At the r²SCAN+rVV10 level, B2O3-ZnO-Al2O3-ZrO2 glass (27.5 mol% B2O3, 17.4 mol% Al2O3 and 13 mol% ZrO2, balance ZnO) (remark: a learned potential made the glass) shows a density of 3.674 g/cc, a tensile modulus of 87.8 GPa, an average number of nearest neighbors per cation of 4.16, an average nearest-neighbor bond length of 1.790 Å and an energy of formation ΔE_f of -2.59 eV/atom.